{"compound": "Rh2IrPt2", "space_group": "Immm", "system": "193Ir Mössbauer spectrum", "method": "r2SCAN meta-GGA", "Ir Mössbauer ΔEQ [mm/s]": -0.15, "electric field gradient Vzz at Ir [×10²¹ V/m²]": -0.97, "asymmetry parameter η of the Ir EFG tensor": 0.31}
{"compound": "MnPd3Ti8", "space_group": "P4/mmm, no. 123", "method": "r2SCAN meta-GGA", "number of electrons outside the atoms per formula unit": 0.42}
{"compound": "CuS3Ta", "space_group": "Pnma, no. 62", "method": "r2SCAN+SOC", "remark": "The undoped crystal's own electrons and holes change the coefficient by 10 μV/K or more up to 10¹⁹ per cm³ at 600 K and up to 10²⁰ at 900 K, and the second set's often at heavier doping and lower temperature too. Those values, of which some even have their sign reversed, hang on the gap, and on giving electrons and holes the same relaxation time. r2SCAN usually makes a gap too narrow", "undoped c-axis Seebeck coefficient at room temperature [μV/K]": 4}
{"compound": "alpha-BaHfO8P2", "system": "Ba self-interstitial (Ba_i), under the most favorable growth conditions for the defect", "method": "r2SCAN with HSE06 band edges", "remark": "further charges may be stable", "formation energy with the Fermi level at midgap [eV]": 0.91}
{"compound": "La3GaO6", "space_group": "Cmc21", "method": "GW (G₀W₀@r2SCAN)", "calculated Eg^dir [eV]": 6.05, "calculated band gap in the presence of spin-orbit coupling [eV]": 5.89, "calculated min. direct gap (incl. SOC) [eV]": 6.03}
{"compound": "Al2EuO8Si2", "space_group": "P-3, no. 147", "method": "r2SCAN+SOC", "magnetic anisotropy constant K [MJ/m³]": -0.060, "magnetic anisotropy energy (MAE) [meV per magnetic atom]": -0.066}
{"compound": "As3Mg2PSn2", "space_group": "C2, no. 5", "method": "r2SCAN+rVV10", "root mean square displacement (RMSD) of Mg along the crystallographic a axis at 298 K [Å]": 0.122, "√⟨u_b²⟩ of Mg at 298 K [Å]": 0.118, "rms thermal displacement of Mg atoms parallel to c at 298 K [Å]": 0.118, "root mean square displacement (RMSD) of Sn along the crystallographic a axis at 298 K [Å]": 0.099, "√⟨u_b²⟩ of Sn at 298 K [Å]": 0.104, "rms thermal displacement of Sn atoms parallel to c at 298 K [Å]": 0.105}
{"compound": "tetragonal ZrO2 (101)/Bi2GeTe4 (0001) heterostructure", "method": "r2SCAN+rVV10 with HSE06 band edges", "remark": "this method missed its lab check", "Ec(ZrO2) - Ec(Bi2GeTe4) [eV]": 2.76}
{"compound": "Bi2CdCs4", "space_group": "R-3m, no. 166", "method": "r2SCAN shifted to the HSE06 gap+SOC", "direct absorption coefficient at 589 nm [per μm]": 20}
{"compound": "CdIn4P4S", "space_group": "R3m, no. 160", "method": "r2SCAN+rVV10", "rms thermal displacement of Cd atoms parallel to c at 298 K [Å]": 0.115, "rms thermal displacement of Cd atoms normal to the c axis at 298 K [Å]": 0.133, "rms thermal displacement of In atoms parallel to c at 298 K [Å]": 0.109, "rms thermal displacement of In atoms normal to the c axis at 298 K [Å]": 0.106, "rms thermal displacement of P atoms parallel to c at 298 K [Å]": 0.103, "rms thermal displacement of P atoms normal to the c axis at 298 K [Å]": 0.101}
{"compound": "Sc (10-10)–single-layer Bi2Te3 interface", "method": "r2SCAN+rVV10 with HSE06 band edges", "remark": "the sheet didn't stay whole; this method failed a lab check: a barrier's change between two contacts, against spectra", "φBn [eV]": -0.624, "φBp [eV]": 1.062}
{"compound": "Nb2PdS4Se2", "space_group": "C2/m, no. 12", "system": "holes", "method": "r2SCAN+SOC", "remark": "The undoped crystal's own electrons and holes change the coefficient by 10 μV/K or more up to 10²¹ per cm³ at 300 K, up to 10²¹ at 600 K and up to 10²¹ at 900 K, and the second set's often at heavier doping and lower temperature too. Those values, of which some even have their sign reversed, hang on the overlap, and on giving electrons and holes the same relaxation time. r2SCAN can close a real gap", "absolute Seebeck coefficient S(T = 300 K) at doping level N = 1e+18 cm⁻³ [μV/K]": -6, "absolute Seebeck coefficient S(T = 300 K) at doping level N = 1e+19 cm⁻³ [μV/K]": -6}
{"compound": "amorphous Ba0.9La0.1O1.05/GaN heterojunction", "method": "r2SCAN with hybrid band edges", "remark": "a learned potential made the glass; this method failed a lab check: barrier for electrons", "conduction-band offset ΔEc (Ba0.9La0.1O1.05 minus GaN) [eV]": 0.962}
{"compound": "a-O60Sn20Zn20", "system": "Co interstitial (Co_i), mean of the individual site values", "method": "r2SCAN meta-GGA", "remark": "the same calculation in HSE06 failed its lab check; a learned potential made the glass; only 3 of 6 sites gave a value", "(2+/+) thermodynamic transition level above the valence band edge [eV]": 2.10}
{"compound": "Sb2SiY4", "space_group": "I-42d, no. 122", "system": "121Sb Mössbauer spectroscopy", "method": "r2SCAN+rVV10", "Sb quadrupole coupling constant [mm/s]": -3.75, "electric field gradient Vzz at Sb [×10²¹ V/m²]": 8.56, "asymmetry parameter η of the Sb EFG tensor": 0.84}
{"compound": "Ca2Ga3Pt4Sn", "space_group": "P-4m2, no. 115", "method": "r2SCAN meta-GGA", "shear elastic modulus [GPa]": 34.0, "Young's modulus (Y) [GPa]": 92.8, "elastic anisotropy (universal index)": 0.40}